Simulation summary

r2SCAN meta-GGA predicts that the (100) surface plane of double perovskite ReCaBa2O6 (space group #87) (11.8 Å thick film) has a DOS near EF (about ±0.2 eV) of 0.550 states/eV per atom.
HSE06 hybrid DFT predicts that molybdenum at the titanium position in RuTi2 (space group #139) (on 1 of 18 sublattice sites) has a ΔE_sub of 0.26 eV.
BLYP gives the (100) surface plane of CoCuLaP2 (space group #119) (7.9 Å thick film) (remark: doubtful: it includes the strain energy of another functional's geometry) a surface formation energy of 0.76 J/m^2.
PET-OMat-S (machine-learned potential) predicts that Ag2Au2Ti7Zr (space group #107) has a compression modulus of 113 GPa.
r²SCAN+rVV10 predicts that cobalt at the copper position in Zn2Cu2La (space group #139) (on 1 of 10 sublattice sites) has a DOS near EF (about ±0.4 eV) of 0.617 states/eV per atom.
r2SCAN meta-GGA gives the (010) surface plane of In3Rh2La3 (space group #12) (11.9 Å thick film) a mean nearest-neighbour distance of 2.759 Å, a separation of the film's two opposite outermost atomic planes of 9.950 Å and a shortest interatomic distance of 2.437 Å.
revM11 gives a neutral magnesium vacancy defect (site 2 of 4) in ZnMgSe2 (space group #8) (simulation box of 32 atoms) a net μ_spin per cell of 2 μB and a highest spin magnetic moment among all atomic sites of 0.504 μB.
vdW-DF2 predicts that a 2D sheet of SiP (silicon phosphide) (space group #166) (2-layer slab) has an IP of 5.57 eV.
HSE06+D3(BJ) gives RhAgCuI6 (space group #146) a DOS near EF (about ±0.4 eV) of 0.720 states/eV per atom.
HSEsol+SOC gives a sheet of TiSn3S3Se5 (space group Pm) (2 layers) a computed smallest direct gap of 0.873 eV.
r2SCAN meta-GGA gives the (110) surface plane of AgBO2 (silver metaborate) (space group #122) (8.2 Å thick film) a surface formation energy of 0.39 J/m^2.
vdW-DF3-opt1 predicts that CsCl-type ruthenium aluminide has a DOS near EF (about ±0.4 eV) of 0.767 states/eV per atom.